Simulation summary

At the rev-vdW-DF2 level, the splitting of surface-bound HCOOH into surface-bound COOH and one H adatom on Mo(321) with C6H5C2H5 preadsorbed at an areal density of 1.2 nm⁻² (1.67 nm² cell, PhEt: ethylbenzene) (remark: this method missed its lab check on clean surfaces' barriers; the clean surface's cell may differ in width) shows a change in transition-state energy from the clean surface, with both energies relative to the gas of -0.01 eV.
At the r²SCAN+rVV10 level, the reaction Al-N + HCl → Al-Cl + H-N of one molecule with one Al-N bond in amorphous Al3O3N (at one 1.84 Å bond picked as typical, with the attacked Al bonded to 1 O and 3 N, and the leaving N to 4 Al at angles of 102°, 107° and 118° to the bond) (remark: a learned potential made the glass; other bonds change too; the molecule falls apart with no barrier; the attacked bond doesn't fully break; includes a lasting rearrangement of the glass) shows a ZPE correction to the reaction energy (from the gas-phase molecule and pristine glass) of 0.19 eV.
At the HSE06 level, the Ti-Ca pair (Ti_Ga–Ca_Ga) in monoclinic Ga2O3 (in its lowest form at each charge) (remark: the supercell may bias an open shell's anisotropy; not checked against measurements) shows a strain derivative of the defect formation energy, dE_f/dε, for biaxial tension in the (001) plane, q = +1, EF at the VBM of -248 meV/% and a strain coefficient of the formation energy for uniaxial stress along [100], tension positive, charge state q = +1, EF = VBM of -54 meV/%.
According to DD-PBE0 on HSE06 geometries, the Ag interstitial in alpha-GaN (charge +2, spin 1/2, about Cs symmetry, nucleus: Ga with 4 N at 1.94 to 1.96 Å, 2.68 Å from the atom with the most spin) has a ⁶⁹Ga quadrupolar coupling constant CQ of -3.07 MHz and an atomic spin population (Voronoi partitioning) of -0.003 electrons.
According to optB88-vdW//rev-vdW-DF2, SiH2F* dissociation to SiHF* + H* at the (111) surface of platinum (remark: not checked against measurements) has a reaction energy with each species adsorbed separately of -0.97 eV.
At the LAK on r²SCAN geometries level, an O atom (bonded to 1 In, 2 Ga and 1 Zn; 3.33 Å from the defect) at interstitial H (charge -1; as H on metal; nearest metals Zn at 1.7 Å, Zn at 1.9 Å, In at 2.3 Å, Ga at 2.4 Å and Zn at 3.1 Å) in amorphous In-Ga-Zn oxide (In:Ga:Zn = 5:1:3) (remark: such values missed their lab check; a learned potential made the glass; usually not the lowest form at this charge) shows a ¹⁷O quadrupole coupling constant (C_Q) of -3.18 MHz.
At the LAK on r²SCAN geometries level, an O atom (bonded to 2 In and 2 Zn; to 3 In and 1 Zn without the defect; 3.83 Å from the defect) at an O vacancy holding one H (charge -1; as H on metal; the missing O was bonded to 2 In and 1 Zn; nearest metals Zn at 1.9 Å, In at 2.1 Å, In at 2.2 Å, Zn at 2.6 Å and Zn at 2.9 Å) in amorphous In-Zn oxide (In:Zn = 1:3) (remark: such values missed their lab check; a learned potential made the glass; it may ionize in a larger cell; metals trap two of the electrons, and in HSE06 such forms are almost never as stable as charge +1) shows a ¹⁷O quadrupole coupling constant (C_Q) of -0.77 MHz.
According to r²SCAN with HSE06 band edges, a Ce atom occupying an Al lattice site in GaAl3P4 [No. 215] (an ordered alloy) (remark: not checked against measurements) has a ZPL of the conduction-band-to-defect transition (initial charge state +1) of 1.66 eV, a Franck-Condon shift dFC for capture of an electron by a center of charge +1 of 0.24 eV, an average phonon energy ⟨ħω⟩ for electron trapping at a defect of charge +1 of 35 meV, a classical electron capture barrier for charge state +1 of 2.11 eV and an emission FWHM at 300 K for electron capture in charge state +1 of 0.28 eV.